DFT results

formula & case & theory & remark & result \\
\hline
(CH3)3CNH2* decomposition to CH3C(CH2)(CH3)NH2* and H* on the (0001) face of ruthenium carrying 2.5 acetylacetonate groups per square nanometer & 1.59 nm² cell, acac: acetylacetonate & harmonic transition-state theory on RPBE//rev-vdW-DF2 & any barrier to entering the layer is left out; may be too fast, as any rise to the separated fragments isn't counted & log10 γ (reaction probability per gas-phase collision with the surface, no blocking by the layer, 300 °C) -16.4 \\
loss of H from Rh(acac)(CO)2* to give Rh(CH3C(O)CHC(CH2)O)(CO)2* and H* on Rh(111) precovered by Al at 11.4 per nm² & 1.57 nm² cell, acac: acetylacetonate & harmonic transition-state theory on RPBE//rev-vdW-DF2 & the layer has a lower arrangement that the search missed; the surface itself rearranges; the search may have missed a lower arrangement of the layer; may be too fast, as any rise to the separated fragments isn't counted; further bonds break past the saddle & log10 γ at 300 °C, γ = reaction probability per gas-surface collision 0.0 \\